First-principles data

[GFN1-xTB (tight binding)] B₂PN, 2D sheet, biaxially strained in plane by -3% (remark: without LO-TO splitting): highest phonon wavenumber at q = 0 (without LO–TO splitting) = 1344 cm^-1